Ag3Au2In (Pmmm) / r2SCAN, from the Fermi surface / direction-averaged plasma frequency 7.74 eV